First-principles data

According to PBEsol on rescaled r²SCAN geometries, N trapped at a vacancy of Al in AuAl2 (Fm-3m) (N next to 4 Al, one Au atom moved from its own site to a site of Al, including the vacancy's formation, N taken from NH3 with release of H2, removed Al referred to the pure element) (remark: not checked against measurements) has a solution energy E_sol excluding zero-point energy of 2.98 eV and an E_sol incl. r2SCAN ZPE of 2.56 eV.